crystal & system & theory & remark & Ru 3d5/2 binding energy (referenced to the Fermi level, calibrated to one measured line) [eV] & ΔEB(Ru 3d5/2) relative to the substrate line [eV] \\
\hline
H/Ru(0001) (1 ML, fcc hollow) & surface Ru atom (bonded to 2 H and 9 Ru; level with the adsorbate-free surface's top heavy atom; one of 3 alike) beside reacted SiMe2(NMe2)2 (turned into C6H19N2Si (with H from the slab, with no bond to the surface)), coverage 0.99 per nm² & RPBE ΔSCF on r2SCAN+rVV10 geometries & its lab check passed, but had no case like this; other products may be lower & 279.73 & -0.27 \\